Crystal  System  Method  Remark  Adsorption energy, with more negative values meaning stronger binding [eV]
atomic I adsorbate on Si-terminated tetragonal MoSi₂(112) with a preadsorbed PF₃ density of 4.0 per nm²  1.24 nm² cell  rev-vdW-DF2  this method missed its lab check on clean surfaces; the layer rearranges into a lower form than its reference; an adsorbed state may be short-lived; the layer has a lower arrangement that the search missed; the search may have missed a lower arrangement of the layer  -2.78